formula, symmetry, case, method, theoretical lowest direct bandgap [eV], E_strain [meV atom⁻¹], average of the two in-plane principal stresses (tension taken as positive) [GPa]
hexagonal BiTeF, "P6₃mc, No. 186", (0001) in-plane biaxial strain of +2%, hybrid DFT (HSE06), 1.913, 5.496, 1.492